[AM05] MnOs2Al3 (Cmmm): magnetic moment = 0.00 μB/atom
[LDA] L12 Fe3Ga (Pm-3m), shear strain of +3% between the [001] and [110] directions: magnetic moment = 1.74 μB/atom
[r2SCAN+rVV10] OsAlCl6 (R-3m) (remark: not the ground state): magnetic moment = 0.00 μB/atom
[rev-vdW-DF2] CoSi2N2S2 (C2/m), P = 2 GPa: magnetic moment = 0.14 μB/atom